Calculated properties

Calculations on tetragonal Gd2Ru3Os2Ga9 [No. 107] with DFT (r2SCAN) yield a formation energy of -0.48 eV per atom. With DFT (r2SCAN), we obtain for cubic Ti6BiSb [No. 200] a formation energy of -0.31 eV per atom.